At the DFT-r2SCAN level, Co_Cu at the (211) twin boundary in θ-CuAl₂ (substituting for Cu 2.8 Å from the boundary plane, one solute atom per 0.74 nm²) (remark: not checked against measurements) shows an E_seg relative to a substitutional site in bulk CuAl₂ (negative if bound) of -0.25 eV.